First-principles data

| Crystal | Space group | Case | Method | Remark | Result |
|---|---|---|---|---|---|
| Cd<sub>4</sub>TeS<sub>3</sub> | R3m | - | r2SCAN+rVV10 | - | mass per unit volume 5.14 g/cm³; decomposition energy (negative if stable) 39 meV/atom; cohesive energy 2.81 eV atom⁻¹ |
| Bi<sub>2</sub>Au<sub>2</sub>Ba | P2<sub>1</sub>/m | (100) surface | r2SCAN+rVV10 | - | E<sub>vac</sub> − E<sub>F</sub> 3.89 eV |
| Ti<sub>2</sub>BaO<sub>5</sub> | C2 | - | r²SCAN | - | hydrogenic donor ionization energy E<sub>D</sub> 28.4 meV; effective donor Bohr radius a<sub>D</sub> 7.5 angstrom; effective static dielectric constant seen by a point charge 32.3 |
| Sn<sub>2</sub>Nb | Fddd | - | the RPA on formation and cohesion (on r2SCAN's orbitals) | from white Sn | E<sub>f</sub> (RPA) -0.25 eV atom⁻¹ |
| KAl(SO4)2 | P-3m1 | - | an optimally tuned hybrid | - | calculated bandgap energy 10.54 eV |
| CdSiP<sub>2</sub> | I-42d | (110) surface, against: GaP | band alignment in G0W0 (on r2SCAN's bands) | - | G0W0 ionization potential 6.20 eV; electron affinity from one-shot GW 4.11 eV; conduction-band discontinuity ΔE<sub>C</sub> with respect to GaP (one-shot GW) -0.35 eV; hole barrier height Φ<sub>h</sub> from GaP (G0W0) 0.04 eV; G0W0 barrier min(Φ<sub>e</sub>, Φ<sub>h</sub>) for injection from GaP -0.35 eV |
| CaRh2Sn | Fm-3m | (110) surface | r²SCAN | - | γ<sub>surf</sub> 0.96 J/m² |
| In<sub>3</sub>Te<sub>2</sub> | R-3m | C interstitial (C<sub>i</sub>) | r2SCAN+rVV10 | - | E<sub>bind</sub> (single C interstitial) -3.50 eV; ΔV on adding one C atom 5.1 Å3; change in total cell magnetisation on addition of one carbon atom 0.00 μ_B |
| GaCu<sub>4</sub>Ca<sub>2</sub>Si<sub>3</sub> | P4mm | - | r²SCAN | - | V/N 16.4 A^3/atom |
| anatase TiO<sub>2</sub> | - | Li interstitial (Li<sub>i</sub>) | a hydrogen-like model (on r2SCAN's band mass) | a hydrogen-like estimate | E<sub>C</sub> − E<sub>D</sub> 0.00 eV; trap depth of the deepest defect level, relative to the nearest band edge 0.00 eV |
| Rh<sub>6</sub>Sc<sub>2</sub>P | Fm-3m | - | r²SCAN | - | mass per unit volume 8.96 g/cm³; decomposition energy (negative if stable) -30 meV/atom; cohesive energy 5.76 eV atom⁻¹; electronic density of states at the Fermi level N(E<sub>F</sub>) 0.79 per eV per atom |
| SnBeAg<sub>2</sub>Se<sub>4</sub> | I-4 | - | HSE06 | - | calculated bandgap energy 1.43 eV |
| Zr<sub>3</sub>H | P6<sub>3</sub>22 | non-spin-polarized | r²SCAN | - | V/N 17.9 A^3/atom |
| Ca2V2O7 | P-1 | interstitial B | r²SCAN | - | E<sub>bind</sub> (single B interstitial) 1.47 eV; ΔV on adding one B atom -1.5 Å3; change in total cell magnetisation on addition of one boron atom 3 μ_B |
| Bi<sub>2</sub>O<sub>5</sub>Te | Aem2 | Hf on the Bi site (HfBi) | the study of a defect in HSE06 (with r2SCAN+rVV10's lattice and size correction) | - | HSE06 donor ionization energy 0.70 eV; defect acceptor charge transition level (CTL) relative to E<sub>V</sub> from the HSE06 hybrid functional 2.60 eV; deepest defect energy level above the VBM or below the CBM, whichever is closer (DFT-HSE06) 0.70 eV |
| CaAs<sub>2</sub>P | P-1 | - | r2SCAN+rVV10 | - | B<sub>0</sub> 49 GPa |
| MgAl2O4 | P4122 | - | HSE06 | - | calculated lowest direct bandgap 7.09 eV |
| NiRuS4 | P21/c | interstitial F | r²SCAN | - | E<sub>bind</sub> (single F interstitial) -0.68 eV; ΔV on adding one F atom 13.1 Å3; change in total cell magnetisation on addition of one fluorine atom 1 μ_B |
| SiAs<sub>4</sub>Se<sub>8</sub> | F-43m | (100) surface | band alignment (HSE06, as a correction to r2SCAN+rVV10) | - | band-edge margin for hydrogen production at pH 7 with the HSE06 hybrid functional -0.21 eV; HSE06 driving force for water oxidation at pH 7 0.01 eV; lower of the HER and OER driving forces at pH 7 for the most stable facet (HSE06) -0.21 eV |
| AgHf<sub>2</sub>N | Cmcm | - | r²SCAN | - | mass per unit volume 12.70 g/cm³; decomposition energy (negative if stable) 28 meV/atom; cohesive energy 6.10 eV atom⁻¹; electronic density of states at the Fermi level N(E<sub>F</sub>) 0.30 per eV per atom |
| Sn<sub>2</sub>Pb<sub>2</sub>P<sub>3</sub> | R-3m | - | r2SCAN+rVV10 | - | formation energy from the elements -0.02 eV atom⁻¹ |
| Sr3Mg4Si4 | Immm | - | r²SCAN | - | formation energy from the elements -0.42 eV atom⁻¹ |
| MnVP<sub>2</sub> | P-3m1 | - | r²SCAN | - | maximum atomic magnetic moment μ<sub>max</sub> 3.07 μ_B; net magnetization 0.00 T; magnitude of the spin polarization at the Fermi level 0.00 %; energy advantage of parallel spin alignment over the best alternative arrangement -23 meV per magnetic atom |
| Er2Ni3Si5 | Ibam | - | r²SCAN | - | formation energy from the elements -0.81 eV atom⁻¹ |